Simulation summary

## Ni$_{3}$AlAg$_{2}$Cu$_{9}$ (space group Cm)
DFT (PBEsol) results
net magnetic moment μ: 0.01 μB per atom